Simulation summary

According to r2SCAN meta-GGA, Ho2TeS2 (P-3m1) has a heat of formation of -2.14 eV/atom.

According to r2SCAN+rVV10, SnTe2 (I4/mcm) has a heat of formation of -0.11 eV/atom.

According to r2SCAN meta-GGA, tetragonal calcium lanthanum nitride (CaLaN) (No. 129) has a heat of formation of -0.97 eV/atom.

At the r2SCAN meta-GGA level, HfO2 (Cc) (no spin) shows a heat of formation of -3.77 eV/atom. Experimentally, HfO2 (monoclinic, P21/c) has a formation enthalpy of -1144.7 kJ/mol, or -3.9547 eV/atom (298 K).

At the r2SCAN meta-GGA level, tetragonal tantalum nickel germanide (Ta4NiGe) (No. 124) shows a heat of formation of -0.32 eV/atom.

According to r2SCANh, In2V2O7 (C2/m) has a heat of formation of -2.29 eV/atom.

According to HSE06 hybrid DFT, monoclinic strontium bismuth oxide (SrBiO3) (No. 14) has a heat of formation of -1.79 eV/atom.

At the r2SCAN meta-GGA level, tetragonal WFe3Ni12 intermetallic (No. 123) shows a heat of formation of -0.08 eV/atom.

According to r2SCAN meta-GGA, hexagonal Al5C3N (No. 186) has a heat of formation of -0.48 eV/atom.

At the r2SCANh level, cubic SnSi26C27 (No. 216) shows a heat of formation of -0.26 eV/atom.

At the r2SCAN meta-GGA level, cubic yttrium rhodium arsenide (Y4Rh7As6) (No. 229) shows a heat of formation of -1.10 eV/atom.

According to r2SCAN meta-GGA, rhombohedral Sc2SbTe (No. 166) has a heat of formation of -1.23 eV/atom.

According to r2SCAN meta-GGA, CePdAl (P-62m) has a heat of formation of -0.81 eV/atom.

According to r2SCAN+rVV10, MgTiRh (P4/nmm) has a heat of formation of -0.58 eV/atom.

At the r2SCAN meta-GGA level, C14 Laves phase MgZn2 shows a heat of formation of -0.17 eV/atom. When it is measured, the formation enthalpy is -32.7 kJ/mol (MgZn2 type (C14), 298 K).

At the DFT (PBEsol) level, BaSrMgWO6 (F-43m) shows a heat of formation of -2.83 eV/atom.

At the r2SCAN+rVV10 level, orthorhombic barium tin telluride (Ba2SnTe5) (No. 62) shows a heat of formation of -1.18 eV/atom.

At the r2SCANh level, monoclinic lutetium tungsten oxide (LuWO4) (No. 13) shows a heat of formation of -2.92 eV/atom.

At the r2SCAN meta-GGA level, triclinic yttrium copper telluride (Y7Cu3Te12) (No. 1) shows a heat of formation of -1.35 eV/atom.

At the r2SCAN meta-GGA level, Zr12Zn12F (F-43m) (no spin) shows a heat of formation of -0.46 eV/atom.

At the r2SCAN meta-GGA level, Fe7GaAl4 (P-3m1) shows a heat of formation of -0.17 eV/atom.

At the r2SCAN meta-GGA level, orthorhombic ordered CaGa0.5Al0.5 (No. 63) shows a heat of formation of -0.41 eV/atom.

At the r2SCAN meta-GGA level, YGaN2 (Pna21) shows a heat of formation of -1.12 eV/atom.

At the HSE06 hybrid DFT level, orthorhombic strontium zinc oxide (SrZnO2) (No. 62) shows a heat of formation of -2.15 eV/atom.

At the r2SCAN+rVV10 level, MAX-phase Ti2GaN shows a heat of formation of -1.38 eV/atom.

According to r2SCAN meta-GGA, orthorhombic gadolinium vanadium oxide (GdV2O4) (No. 62) has a heat of formation of -2.93 eV/atom.

According to r2SCAN+rVV10, monoclinic Ag4CdGe2S7 (No. 9) has a heat of formation of -0.37 eV/atom.

According to r2SCAN+rVV10, triclinic NiZn15Sn16Sb16As16 (No. 1) has a heat of formation of -0.14 eV/atom.

According to r2SCAN meta-GGA, cubic lanthanum zinc nitride (La4Zn2N) (No. 227) has a heat of formation of -0.60 eV/atom.

At the r2SCAN meta-GGA level, FeCoSn4 (I422) shows a heat of formation of 0.14 eV/atom.

According to r2SCAN+rVV10, monoclinic lithium scandium bromide (LiScBr4) (No. 10) has a heat of formation of -1.87 eV/atom.

At the r2SCAN+rVV10 level, rhombohedral La3Pt2 intermetallic (No. 148) shows a heat of formation of -1.03 eV/atom.